First-principles data

IrFeCaGe2 (C2); PET-OMat-S (machine-learned potential); volume 17.6 A^3/atom
L12 Ni3Pt, under +2.4% shear between [110] and [001]; DFT-PBEsol; electronic DOS in a window of about ±0.2 eV centered on the Fermi energy 1.632 states/eV per atom; ⟨vF⟩ 2.510 10⁵ m/s; spin polarisation in the vicinity of the Fermi level -61.12 %; maximum site-projected spin moment 0.680 μB; strain energy 2.972 meV/atom; shear stress σs 3.424 GPa
Zr3YN4 (P63/mmc); DFT-PBEsol; formation energy per atom -1.91 eV atom⁻¹
GeSiO4 (I41md), (001) biaxial strain, ε∥ = +3%, ε⊥ = 0; DFT-r2SCAN (remark: without LO-TO splitting); highest phonon wavenumber at q = 0 (without LO–TO splitting) 843 1/cm